First-principles data

According to r2SCAN+rVV10, a surface O atom (bonded to 3 Al, and to Ti of the adsorbate; 0.1 Å below the adsorbate-free surface's top heavy atom; one of 3 alike) beside intact adsorbed Ti(OiPr)4 on clean (0001)-oriented α-Al₂O₃ surface (adsorbed at an areal density of 0.73/nm²) has a shortest bond length O-Al of 1.77 Å, a longest bond length O-Al of 1.95 Å and a bond length O-Ti (to the adsorbate) of 2.30 Å.